DFT results

- bare TiN(100), surface Ti atom (bonded to 5 N, and to O of the adsorbate; 0.1 Å above the adsorbate-free surface's top heavy atom) beside intact adsorbed NO, coverage 0.86 per nm²: r2SCAN ΔSCF on r2SCAN+rVV10 geometries (remark: its lab check passed, but had no case like this; its calibration, in a metal, may not carry over) binding energy E_b of the titanium 2p3/2 level with respect to the Fermi energy after calibration to one experimental line 455.28 eV
- TiN(001)/a-HfO2/TiN(001) stack with 5.2 extra O atoms per nm², mean line of the regular Ti atoms inside the electrode in a stack: r2SCAN ΔSCF (remark: one small model of the interface; the stack has a lower, rebuilt form) binding energy of the titanium 2p3/2 core level from the Fermi energy, calibrated using one experimental line 455.06 eV
- bare C54-TiSi2(001), surface Ti atom (bonded to 8 Si, and to 5 C of the adsorbate; 0.5 Å above the adsorbate-free surface's top heavy atom) beside reacted Pt(MeCp)Me3 (split into C3H9Pt (on Si and Ti) and C6H7 (on Ti)), coverage 0.64 per nm²: RPBE ΔSCF on r2SCAN+rVV10 geometries (remark: its lab check passed, but had no case like this; the thin slab distorts; the surface is metastable, as it has a lower form; its calibration, in a metal, may not carry over; other products may be lower) binding energy E_b of the titanium 2p3/2 level with respect to the Fermi energy after calibration to one experimental line 454.25 eV
- TiN(001)/a-ZrO2/TiN(001) stack with 5.2 extra O atoms per nm², Ti atom (bonded to 6 N at 2.07 to 2.16 Å; 4.3 Å into the electrode from the electrode's outer plane) in a stack: LAK ΔSCF on r2SCAN geometries (remark: atoms' shifts narrowly missed their lab check; one small model of the interface) binding energy of the titanium 2p3/2 core level from the Fermi energy, calibrated using one experimental line 454.95 eV, Ti 2p BE shift vs. the electrode-interior average -0.01 eV
- adsorbate-free Ru(0001), Ti atom (in I3Ti; bonded to 3 I, and to 3 Ru of the surface) of reacted TiI4 (split into I3Ti (on Ru) and I (on Ru)), at a coverage of 0.99/nm²: RPBE ΔSCF on r2SCAN+rVV10 geometries (remark: its lab check passed, but had no case like this; its calibration, in a metal, may not carry over; other products may be lower; less sure for a transition metal in a compound) binding energy E_b of the titanium 2p3/2 level with respect to the Fermi energy after calibration to one experimental line 454.11 eV
- adsorbate-free W(110), Ti atom (in C8H23N4Ti; bonded to H and 4 N) of reacted Ti(NMe2)4 (split into C8H23N4Ti (on W) and H (on W)), at a coverage of 0.88/nm²: RPBE ΔSCF on r2SCAN+rVV10 geometries (remark: its lab check passed, but had no case like this; its calibration, in a metal, may not carry over; other products may be lower; less sure for a transition metal in a compound) binding energy E_b of the titanium 2p3/2 level with respect to the Fermi energy after calibration to one experimental line 454.86 eV
- bare rutile TiO2(110): PBEsol ΔSCF on r2SCAN+rVV10 geometries (remark: its calibration, in a metal, may not carry over) titanium 2p3/2 ionisation energy (interior line, approx. 4 Å below the surface, relative to vacuum, calibrated against a single measured line) 463.30 eV
- amorphous HfO2 between Ti3AlC(001) electrodes, Ti atom (bonded to 2 C at 2.04 to 2.08 Å and 4 Al at 2.79 to 3.10 Å; 4.1 Å into the electrode from the electrode's outer plane) in a stack: LAK ΔSCF on r2SCAN geometries (remark: atoms' shifts narrowly missed their lab check; one small model of the interface; the stack's own moments are left out) binding energy of the titanium 2p3/2 core level from the Fermi energy, calibrated using one experimental line 454.20 eV, Ti 2p BE shift vs. the electrode-interior average 0.03 eV
- clean CoSi2(111) surface with Si–Co–Si trilayer termination, Ti atom (bonded to 4 F, and to Co of the surface) of intact adsorbed TiF4, at a coverage of 0.91/nm²: PBEsol ΔSCF on r2SCAN+rVV10 geometries (remark: its lab check passed, but had no case like this; its calibration, in a metal, may not carry over; less sure for a transition metal in a compound) binding energy E_b of the titanium 2p3/2 level with respect to the Fermi energy after calibration to one experimental line 455.83 eV
- amorphous Al2O3 with a surface OH density of 7.2 nm⁻², Ti atom (bonded to 4 Cl, and to 2 O of the surface) of intact adsorbed TiCl4, at a coverage of 0.90/nm²: HSE06 ΔSCF on r2SCAN+rVV10 geometries (remark: its lab check passed, but had no case like this; one small patch, and a learned potential made the glass; the surface is metastable, as it has a lower form; its calibration, in a metal, may not carry over; less sure, as electrons probably drifted into a level that the hole pulls down; less sure for a transition metal in a compound) Ti 2p3/2 core ionization energy (relative to the vacuum level of the surface with no adsorbate, calibrated using one experimental peak) 463.41 eV